With r2SCAN+U, we obtain for LiCoScF6 (space group P-31c) a site moments (Co) of 2.65 μB and a site moments (F) of 0.03 μB.